DFT results

* Al4NSb3 [I-42m, No. 121]: r²SCAN lattice parameter a 5.744 Å, c-axis length 11.11 Å, density 4.416 g cm⁻³, ⟨d_NN⟩ 2.224 Å, d_min(Al–first shell) 1.955 Å, d_max from Al to its first coordination shell 1.955 Å
* GaAl2BP4 [R3m], +2.4% biaxial strain in the (0001) plane, other dimensions held: GGA-PBEsol (remark: doubtful) static dielectric constant κ 12.0
* defect chalcopyrite Ga2Se4Zn [I-4, No. 82]: GGA-PBEsol atomic volume 23.5 Å³/atom
* AgBaNaSSnTe3 [P1, No. 1]: GGA-PBEsol atomic volume 31.2 Å³/atom
* O6Pb2RuSr [R-3, No. 148]: revTPSS magnetic moment per atom 0.19 Bohr magnetons per atom
* GaIn3Pd6Ti2 [Cmmm, No. 65]: GGA-PBEsol compression modulus 149 GPa
* CaY2Cu [P4/mmm]: HSE (remark: doubtful: it includes the strain energy of another functional's geometry) heat of formation -0.07 eV atom⁻¹
* Ba4PoTe3 [Pm-3m, No. 221], biaxial ε_∥ = +0.8%, (001) plane: B3LYP calculated E_g (direct) 2.674 eV
* P2TaV [Imm2, No. 44]: r²SCAN calculated bandgap 0.00 eV
* MoSe8W3 [P-6m2, No. 187], biaxial ε_∥ = -1.2%, (0001) plane: rVV10 frequency of the lowest Γ-point optical mode (negative values denote imaginary frequencies) 14.77 1/cm
* Ti3Ru [Cmcm]: HSE (remark: doubtful: it includes the strain energy of another functional's geometry) structural energy difference relative to the Immm form 49.91 meV/atom
* F2Ga2MoO8W [P-4m2, No. 115], +1.6% strain along [100], no Poisson relaxation: PET-OMat-S+D3(BJ) (machine-learned potential) (remark: without LO-TO splitting) highest optical phonon frequency at Γ 950 1/cm
* orthorhombic CuO2Sr: r²SCAN frequency of the lowest Γ-point optical mode (negative values denote imaginary frequencies) 83.59 1/cm
* Ni2Si2Zr [I4/mmm, No. 139], biaxial ε_∥ = -0.75%, (110) plane: GAM frequency of the lowest Γ-point optical mode (negative values denote imaginary frequencies) 225.6 1/cm
* Al2BaMgZn2 [P-3m1, No. 164]: HSE (remark: doubtful: it includes the strain energy of another functional's geometry) heat of formation -0.18 eV atom⁻¹
* PtSi2Zr6 [P-62m, No. 189]: HSE calculated bandgap 0.00 eV
* LiBeAs [P63mc]: GGA-PBEsol compression modulus 74 GPa
* O2S [P1, No. 1]: HSE06+D3 c-axis length 6.191 Å, density 1.796 g cm⁻³, ⟨d_NN⟩ 1.422 Å, d_min(S–first shell) 1.420 Å, d_max from S to its first coordination shell 1.426 Å; vs experiment: O2S (phase not stated): density 1.9 g/cm³
* AlAs4In4P [Imm2, No. 44], uniaxial strain ε = +1% along [100]: HSE atomic volume 26.8 Å³/atom
* AuNi2Sn2 [P3m1, No. 156], under 12 GPa: MACE-MPA-0 (machine-learned potential) atomic volume 16.1 Å³/atom
* GeBiSe3 [R-3]: r²SCAN+D3(BJ) average electron effective mass 0.15 m_e
* NbO8ScSi2 [I-4, No. 82]: PET-OMat-S+D3(BJ) (machine-learned potential) Voigt–Reuss–Hill shear modulus 102.5 GPa, Hill-averaged Young's modulus 267.2 GPa, elastic stiffness c11 436.3 GPa, elastic stiffness c12 187.3 GPa, elastic stiffness c13 136.1 GPa, elastic stiffness c33 300.9 GPa
* Mo4V2C3 [P31m]: GGA-PBEsol atomic volume 11.7 Å³/atom
* Mo2PtTa [Ama2, No. 40]: OFR2 density of states within about 0.2 eV of the Fermi energy 1.054 states/eV per atom
* full-Heusler Co2MnSb, under 6 GPa: LDA density of states within about 0.2 eV of the Fermi energy 1.030 states/eV per atom, Fermi-surface average of v_F 2.307 10⁵ m/s, spin polarisation in the vicinity of the Fermi level -53.62 %, maximum site-projected spin moment 3.224 μB
* double perovskite La2LiNbO6: r²SCAN+D3(BJ) frequency of the lowest Γ-point optical mode (negative values denote imaginary frequencies) 72.59 1/cm, ⟨ε_∞⟩ 4.622, long-wavelength refractive index n_∞ averaged over polarisation directions 2.150
* Ba2CuF2O2 [I4/mmm, No. 139], +1.8% shear, axes [110] and [001]: r²SCAN+D3(BJ) density of states within about 0.2 eV of the Fermi energy 0.105 states/eV per atom, total energy per atom referenced to zero strain 0.415 meV/atom, tangential stress 0.468 GPa
* Ge2NbTaZr2 [Immm, No. 71], biaxial ε_∥ = +1.5%, (001) plane: HISS atomic volume 18.8 Å³/atom
* GeNi2 [P63/mmc, No. 194], biaxial ε_∥ = -1%, (0001) plane: PET-OMat-S (machine-learned potential) atomic volume 11.7 Å³/atom
* AlBaMgSn2 [I-4m2, No. 119], +2.25% shear, axes [001] and [100]: HSE calculated bandgap 0.00 eV
* SrAlInSnO6 [R3]: DD-PBE0 calculated E_g (direct) 4.662 eV
* monoclinic AlNbO4 [C2/m], -1.5% uniaxial strain along [010]: GGA-PBEsol frequency of the lowest Γ-point optical mode (negative values denote imaginary frequencies) 126.1 1/cm, ⟨ε_∞⟩ 4.183, long-wavelength refractive index n_∞ averaged over polarisation directions 2.045